[r2SCAN shifted to the HSE06 gap] Lu2Mo3O12 [P-421m]: static index of refraction (electronic only) = 1.94, electronic part of the relative permittivity (εel) = 3.77, 589 nm refractive index = 1.99, long-wavelength birefringence = 0.029, birefringence at 589 nm = 0.032, Vd = 29
[r2SCAN meta-GGA] cubic Zr7In [Fm-3m, #225]: plasma energy = 3.74 eV, RMS Fermi velocity = 3.25 ×10⁵ m/s, ρλ = 12.4 ×10⁻¹⁶ Ω m²
[r2SCAN meta-GGA] Rh3IrPt12 [P4/mmm]: computed Eg (with SOC) = 0.00 eV
[r2SCAN meta-GGA] hexagonal Sr2Mg6Al3 [P-62m, #189]: R at λ = 450 nm = 61 %, R at λ = 550 nm = 57 %, R at λ = 633 nm = 59 %, R at λ = 650 nm = 60 %
[r2SCAN meta-GGA] triclinic LiH2C5O4 [P-1, #2]: elastic modulus c24 = -10.3 GPa, elastic modulus c25 = -6.0 GPa, elastic modulus c26 = 1.6 GPa, elastic modulus c34 = -16.7 GPa, elastic modulus c35 = -14.1 GPa, elastic modulus c36 = 6.6 GPa
[r2SCAN meta-GGA] Ca2Ag7Zn [P-4m2]: first-neighbor distance r(Ag–Ag) = 2.70 Å, Ag–Zn nearest-neighbor distance = 2.73 Å, Ca–Ag nearest-neighbor distance = 3.17 Å
[r2SCAN meta-GGA] tetragonal AgIn2GaSn [P4/nmm, #129]: Im ε_inter at ħω = 0.5 eV = 179, Im ε_inter at ħω = 0.75 eV = 99, Im ε_inter at ħω = 1 eV = 63, Im ε_inter at ħω = 1.25 eV = 64, Im ε_inter at ħω = 1.5 eV = 47, Im ε_inter at ħω = 2 eV = 19
[r2SCAN+rVV10] LiAgTcBr6 [P-31c]: ab-plane effective electron mass = 3.7 m_0, conduction-band effective mass along c = 6.2 m_0
[r2SCAN+U+rVV10] monoclinic RbNaFeBr4 [P21, #4]: ΘCW = -6.4 K
[r2SCAN+rVV10] monoclinic Au2PoS [Cm, #8]: R at λ = 450 nm = 48 %, R at λ = 550 nm = 51 %, R at λ = 633 nm = 51 %, R at λ = 650 nm = 51 %
[r2SCAN meta-GGA] tetragonal Cr6MnFe [P4/mmm, #123]: volume-normalized absorption cross section of a small nanosphere in water (400–700 nm) = 8.1 μm²/μm³, volume-normalized absorption cross section of a small nanosphere in water (700–1350 nm) = 3.1 μm²/μm³
[r2SCAN+rVV10] rhombohedral La4Y3ScTe8 [R-3m, #166]: compression modulus = 64 GPa